First-principles data

LaAuGa6 in P4/mmm by DFT-HSE06 (remark: without LO-TO splitting) -> maximum zone-center phonon frequency (no LO-TO splitting) 255 cm-1